Simulation summary

GeSi7 (Amm2) (4.5 GPa) was studied in DFT-LDA, where its average volume per atom equals 19.0 Å³/atom. Within r²SCAN, hcp Ag (P63/mmc) (+1.5% biaxial strain in the (11-20) plane) is found to have a density of states within about 0.2 eV of the Fermi energy of 0.275 states/eV per atom and a mean magnitude of the group velocity on the Fermi surface of 13.98 10⁵ m/s. YInN2 (P-3m1) (8 GPa) was studied in GGA-PBEsol, where its calculated minimum direct band gap equals 0.927 eV. Within r²SCAN, La3ScO6 (P3m1) is found to have an electron effective mass m* of 1.41 m₀. Within B3LYP, Li2AsBiO6 (R3) is found to have a calculated minimum direct band gap of 3.528 eV. Within GGA-PBEsol, ScInAlN3 (P3m1) is found to have a static relative permittivity of 33.8. c-boron monoarsenide was studied in GLLB-SC, where its calculated band-gap energy equals 1.73 eV. In the lab, it shows a band gap of 1.82 eV (zincblende). CdSnSiGeO7 (P1) (-1.2% uniaxial strain along [010]) was studied in r²SCAN, where its electron effective mass m* equals 0.32 m₀. An isolated sheet of GaN (gallium mononitride) was studied in r²SCAN, where its conduction band minimum below the vacuum level equals 2.83 eV. Mg3S2Se (I-4m2) was studied in DFT-LDA, where its G_VRH equals 19.25 GPa, its Young's modulus E in the Hill approximation equals 51.75 GPa, its c11 equals 86.52 GPa, its c12 equals 31.37 GPa and its c13 equals 48.47 GPa. Within PBE+D3(BJ), CrCTe (Cmc2_1) (using the MoCTe cell parameters) is found to have a magnetization M of 0.73 μB/atom. Within GLLB-SC, Mg2SSe (P-4m2) (-0.5% uniaxial strain along [110]) is found to have a calculated minimum direct band gap of 5.380 eV.